{"formula": "HfMo4C5", "sg": "#166", "xc": "r²SCAN", "shear modulus G [GPa]": 185, "E [GPa]": 469}